Computed values

We ran TASK on r²SCAN geometries on Bi-substituted GaN (P63mc, N-site dopant fraction 6.25%, dopant concentration 2.7×10²¹ cm⁻³) (periodic array of neutral dopants, at the undoped r2SCAN lattice, no spin-orbit coupling) (remark: not checked against measurements) and found that its theoretical centroid of the lowest in-gap impurity band above the VBM is 0.57 eV, its theoretical E<sub>IB</sub>,bottom − E<sub>V</sub> for the lowest impurity band in the gap is -0.06 eV, its theoretical upper edge of the lowest in-gap impurity band above the VBM is 0.91 eV, its occupancy of the lowest-energy impurity band lying in the gap is 100 %, its share on Bi of the lowest impurity band in the gap is 34 % and its localization on the atoms neighbouring Bi of the lowest in-gap impurity band is 26 %.